Computed values

With DFT (r2SCAN), we obtain for ZrTiMo2N4 in Pmmm a density of states within about 0.2 eV of the Fermi level of 0.579 states/eV per atom.
Calculations on monoclinic MgRuGe2O6 in C2/m, No. 12 with DFT (PBEsol) yield a density of states within about 0.2 eV of the Fermi level of 0.189 states/eV per atom, a shear modulus (Hill average) of 57.94 GPa, a Young's modulus (Hill average) of 146.8 GPa, a Poisson's ratio (Hill average) of 0.267, a longitudinal speed of sound in a polycrystal of 5.712 km/s and a transverse speed of sound in a polycrystal of 3.222 km/s.
Calculations on orthorhombic RhPt5 in Cmmm, No. 65 (+3% equibiaxial strain in (010), other strain components zero) with TPSS yield a density of states within about 0.2 eV of the Fermi level of 2.022 states/eV per atom.
Calculations on rhombohedral LaY2Si6 in R-3m, No. 166 with hybrid DFT (HSE06) yield a density of states within about 0.2 eV of the Fermi level of 0.542 states/eV per atom.
Calculations on tetragonal CaRuCoAs2 in I-4m2, No. 119 with DFT (LDA) yield a density of states within about 0.2 eV of the Fermi level of 0.461 states/eV per atom.
With vdW-DF-C09, we obtain for TiPdAg2 in Pmmn a density of states within about 0.2 eV of the Fermi level of 0.678 states/eV per atom.
With TM, we obtain for HfTaWMo in Pm (on the lattice of TiTaWMo) a density of states within about 0.2 eV of the Fermi level of 0.915 states/eV per atom and a mean Fermi velocity of 4.597 10⁵ m/s.
Calculations on SrLaAgAl in F-43m (on the lattice of SrLaAgSn) with vdW-DF-cx yield a density of states within about 0.2 eV of the Fermi level of 0.759 states/eV per atom and a mean Fermi velocity of 3.952 10⁵ m/s.
Calculations on tetragonal AgNi2VS4 in P-42m, No. 111 (uniaxial strain ∥ [110]: -1.2%) with DFT (r2SCAN) yield a density of states within about 0.2 eV of the Fermi level of 0.532 states/eV per atom, a spin polarisation near the Fermi level of -97.28 %, a largest spin moment on one atom of 0.753 μB, an energy relative to the unstrained cell of 0.208 meV/atom and a uniaxial stress, positive in tension of -0.282 GPa.
Calculations on tetragonal Co5Ni in P4/mmm, No. 123 with DFT (r2SCAN) yield a density of states within about 0.2 eV of the Fermi level of 0.747 states/eV per atom, a spin polarisation near the Fermi level of -65.05 % and a largest spin moment on one atom of 1.984 μB.
Calculations on trigonal BAl3N2P2 in P3m1, No. 156 with DFT (LDA) yield a density of states within about 0.2 eV of the Fermi level of 0.107 states/eV per atom.
With DFT (LDA), we obtain for Ti3VCN3 in R3m a density of states within about 0.2 eV of the Fermi level of 0.419 states/eV per atom.
With DFT (PBEsol), we obtain for YZr2Al6 in P6/mmm a density of states within about 0.2 eV of the Fermi level of 0.346 states/eV per atom, a shear modulus (Hill average) of 75.99 GPa, a Young's modulus (Hill average) of 182.7 GPa, an elastic constant C11 of 205.5 GPa, an elastic constant C12 of 52.98 GPa and an elastic constant C13 of 61.69 GPa.
Calculations on hexagonal Zr3Cd3Cu2 in P-62m, No. 189 (in the unit cell of Zr3Au3Cu2) with DFT (r2SCAN) yield a density of states within about 0.2 eV of the Fermi level of 1.033 states/eV per atom.
Calculations on monoclinic Ti2S3Se in Pm, No. 6 with optB88-vdW yield a density of states within about 0.2 eV of the Fermi level of 0.197 states/eV per atom.
Calculations on cubic NbO in Pm-3m, No. 221 (at 5 GPa) with WC yield a density of states within about 0.2 eV of the Fermi level of 0.381 states/eV per atom.
Calculations on hexagonal TaAl3 in P6_3/mmc, No. 194 with DFT (r2SCAN) (remark: doubtful) yield a density of states within about 0.2 eV of the Fermi level of 0.388 states/eV per atom.
Calculations on HfMoGe4 in C2/m with r2SCAN-L yield a density of states within about 0.2 eV of the Fermi level of 0.311 states/eV per atom.
With DFT (LDA), we obtain for tetragonal LaMo2Ge2C in P4/mmm, No. 123 a density of states within about 0.2 eV of the Fermi level of 0.544 states/eV per atom.
With HSE12s, we obtain for rhombohedral Sc4PdNi2Cu in R-3m, No. 166 (shear strain of +4.5% between the [0001] and [1-100] directions) a density of states within about 0.2 eV of the Fermi level of 0.510 states/eV per atom, an energy relative to the unstrained cell of 4.867 meV/atom and a shear stress of 2.150 GPa.
Calculations on tetragonal SbSO in I4/mmm, No. 139 (uniaxial strain ∥ [110]: -1%) with AM05 yield a density of states within about 0.2 eV of the Fermi level of 0.100 states/eV per atom, an energy relative to the unstrained cell of 0.817 meV/atom and a uniaxial stress, positive in tension of -1.907 GPa.
Calculations on ZrHfS3Te in P3m1 (+0.5% biaxial strain in the (0001) plane) with DFT (LDA) yield a density of states within about 0.2 eV of the Fermi level of 0.262 states/eV per atom, an energy relative to the unstrained cell of 0.479 meV/atom and a mean in-plane stress, positive in tension of 0.699 GPa.
Calculations on trigonal LiCaZnF6 in P312, No. 149 (in the unit cell of LiSrZnF6) with DFT (r2SCAN) (remark: doubtful: a missing or small moment may come from starting with too little spin, or none) yield a density of states within about 0.2 eV of the Fermi level of 1.094 states/eV per atom.
Calculations on Cu3Au-type HfIr3 with MS-B86bl yield a density of states within about 0.2 eV of the Fermi level of 0.660 states/eV per atom and a mean Fermi velocity of 5.124 10⁵ m/s.